Calculated properties

TiV4Ru5 (P4/mmm) was studied in r2SCAN, where its Vzz(Ti) equals 0.24 ×10²¹ V/m², its asymmetry parameter of the electric field gradient at Ti equals 0.00, its magnitude of CQ(Ti) equals 1.42 MHz and its highest NQR transition frequency for Ti equals 0.304 MHz.
Within r2SCAN, BaPdScS3 (Cmcm) is found to have a Vzz(Ba) of 5.12 ×10²¹ V/m², an asymmetry parameter of the electric field gradient at Ba of 0.49, a magnitude of CQ(Ba) of 29.2 MHz, a highest NQR transition frequency for Ba of 15.2 MHz, a Vzz(Sc) of 1.17 ×10²¹ V/m² and an asymmetry parameter of the electric field gradient at Sc of 0.15.
Y6BiSb3Te2 (C2/m) was studied in r²SCAN+rVV10, where its Vzz(Bi) equals 3.32 ×10²¹ V/m², its asymmetry parameter of the electric field gradient at Bi equals 0.22, its magnitude of CQ(Bi) equals 33.9 MHz, its highest NQR transition frequency for Bi equals 5.62 MHz, its Vzz(Te) equals 1.04 ×10²¹ V/m² and its asymmetry parameter of the electric field gradient at Te equals 0.32.
Cs2MgHg2Te4 (C2/m) was studied in r²SCAN+rVV10, where its Vzz(Cs) equals -3.28 ×10²¹ V/m², its asymmetry parameter of the electric field gradient at Cs equals 0.87, its magnitude of CQ(Cs) equals 0.272 MHz, its highest NQR transition frequency for Cs equals 0.054 MHz, its Vzz(Mg) equals 2.44 ×10²¹ V/m² and its asymmetry parameter of the electric field gradient at Mg equals 0.13.
Within r2SCAN, La3Zn2Al3 (Cmcm) is found to have a Vzz(Zn) of 1.98 ×10²¹ V/m², an asymmetry parameter of the electric field gradient at Zn of 0.05, a magnitude of CQ(Zn) of 5.83 MHz and a highest NQR transition frequency for Zn of 1.75 MHz.
Within r2SCAN, Ca2RhHfO6 (P2_1/c) is found to have a Vzz(Hf) of 6.75 ×10²¹ V/m², an asymmetry parameter of the electric field gradient at Hf of 0.94, a magnitude of CQ(Hf) of 550 MHz and a highest NQR transition frequency for Hf of 107 MHz.
Within r2SCAN, CaNi4SbP2 (P4/mmm) is found to have a Vzz(Ca) of -0.99 ×10²¹ V/m², an asymmetry parameter of the electric field gradient at Ca of 0.00, a magnitude of CQ(Ca) of 0.972 MHz, a highest NQR transition frequency for Ca of 0.208 MHz, a Vzz(Ni) of -2.80 ×10²¹ V/m² and an asymmetry parameter of the electric field gradient at Ni of 0.17.
SrNiHfS3 (P2_1/m) was studied in r2SCAN, where its Vzz(Sr) equals 3.05 ×10²¹ V/m², its asymmetry parameter of the electric field gradient at Sr equals 0.83, its magnitude of CQ(Sr) equals 22.5 MHz, its highest NQR transition frequency for Sr equals 3.54 MHz, its Vzz(Ni) equals 2.06 ×10²¹ V/m² and its asymmetry parameter of the electric field gradient at Ni equals 0.08.